crystal & space group & method & remark & result \\
\hline
Co-Ni-Sn compound CoNi2Sn4 & C2/m, #12 & DFT-r2SCAN & - & absorption of a small sphere in water (400 to 700 nm) 13 μm²/μm³; absorption of a small sphere in water (700 to 1350 nm) 5.3 μm²/μm³ \\
Fe-Ir compound Fe3Ir8 & C2/m, #12 & DFT-r2SCAN & - & energy of formation -0.10 eV per atom \\
Mg3Pd2Zn7 & R-3m & DFT-r2SCAN & - & energy of formation -0.29 eV per atom \\
calcium yttrium scandium selenide CaYSc2Se4 & P2/m, #10 & DFT-r2SCAN & - & electrons per atom (filled shells, Y 4d) 2.2; electrons per atom (filled shells, Sc 3d) 1.9; band centre from the Fermi level (filled shells, Sc 3d) -3.13 eV; electrons per atom (filled shells, Se 4p) 4.9; band centre from the Fermi level (filled shells, Se 4p) -5.08 eV \\
Y2TeS2 & Immm, #71 & r2SCAN+rVV10 & - & field gradient Vzz (Y) 2.00 ×10²¹ V/m²; field gradient's asymmetry (Y) 0.33; field gradient Vzz (Te) -6.69 ×10²¹ V/m²; field gradient's asymmetry (Te) 0.53; field gradient Vzz (S) 0.25 ×10²¹ V/m²; field gradient's asymmetry (S) 0.56 \\
Mn2CuZn12 & Pmmm & DFT-r2SCAN & - & states at the Fermi level 0.30 per eV per atom \\
Y-In-Ga compound Y5InGa2 & I4/mcm, #140 & DFT-r2SCAN & metallic, and in good metals electrons carry most of the heat & bulk over shear modulus 1.55; longitudinal sound speed 4.57 km/s; transverse sound speed 2.69 km/s; mean sound speed 2.98 km/s; Debye temperature 295 K; minimum lattice thermal conductivity 0.61 W/(m K) \\
Bi2TiO5 & Cmc21 & DFT-r2SCAN & - & hole mass (along a) 1.2 m_e; hole mass (along c) 2.5 m_e; hole mass (along b) 8.5 m_e \\
barium erbium oxide Ba3Er4O9 & R32, #155 & DFT-r2SCAN & - & mean Bader charge (Ba) 1.53 e; mean Bader charge (Er) 2.12 e; mean Bader charge (O) -1.45 e \\
Ti5B2Bi & I4/mcm, #140 & DFT-r2SCAN & - & magnetisation 0.20 T; spin polarisation at Fermi level -45 % \\
Ga-Al compound Ga5Al & P2_1/m, #11 & DFT-r2SCAN & - & interband ε2 (3 eV) 12; interband ε2 (5 eV) 1.7 \\
CsRbCdH4 & Cmcm & DFT-r2SCAN & - & quadrupole coupling size (Rb) 4.38 MHz; highest NQR line (Rb) 2.45 MHz; field gradient Vzz (Cd) -1.53 ×10²¹ V/m²; field gradient's asymmetry (Cd) 0.88 \\